Calculated properties

r²SCAN run on SrLaTa2O3N3 in P1, #1 finished: elastic constant C45 = 2.9 GPa, elastic constant C46 = -3.3 GPa, elastic constant C56 = -2.5 GPa
r²SCAN run on Hf3SnCN in P-3m1 finished: reflectivity at 450 nm = 50 %, reflectivity at 550 nm = 56 %, reflectivity at 633 nm = 59 %, reflectivity at 650 nm = 60 %
r²SCAN run on Pt2FeAl in P4/mmm, #123 finished: N(EF) including spin-orbit coupling = 0.36 per eV per atom, cohesion energy calculated with SO coupling = 5.30 eV per atom
r²SCAN+U shifted to the HSE06 gap run on CoCr(PO4)2 in P21/m, #11 finished: calculated absorption onset energy minus bandgap = 0.12 eV, direct absorption onset at α = 10 μm⁻¹ = 2.52 eV, α_direct at λ = 589 nm = 0.00 per μm, limiting efficiency of a 0.5-micrometre-thick solar cell based on the direct absorption spectrum = 13.4 %
r²SCAN run on La2Tc2O9 in P-1, #2 finished: me* (DOS) = 5.7 mₑ, conduction-band effective DOS at 300 K = 3.4e+20 per cm³, ΔE to next CB (same spin) = 0.03 eV, hole effective mass = 6.7 mₑ, density of states effective mass of holes = 10 mₑ, effective density of states in the valence band at 300 K = 8.2e+20 per cm³
r²SCAN+rVV10 run on TlAgHg2Cl8 in P-1 finished: in-plane electron mass = 0.79 mₑ, me* (DOS) = 0.88 mₑ, conduction-band effective DOS at 300 K = 2.1e+19 per cm³, energy separation to the next conduction band = 1.62 eV, hole effective mass = 2.5 mₑ, intralayer hole effective mass = 1.9 mₑ
r²SCAN run on L10 MnPt finished: (ρλ)_max (worst transport axis) = 51.4 ×10⁻¹⁶ Ω m²
r²SCAN run on Ag2Pt2O7 in Fd-3m, #227 finished: heat of formation = -0.41 eV per atom